r2SCAN+D3(BJ)-ATM predicts that ordered Hf0.6Zr0.4Se2 (space group C2/m) (remark: doubtful: it includes the strain energy of another functional's geometry) has a formation energy of -1.6 eV/atom.